Computed values

| compound | space group | case | functional | distance from the B atom to its nearest neighbour, Se (charge +3) [Å] | displacement of the B atom from the lattice site (charge +3) [Å] |
|---|---|---|---|---|---|
| Ge4Se3S | P-1 | B on S's site, an ordered alloy | DD-RSH-CAM | 2.03 | 1.97 |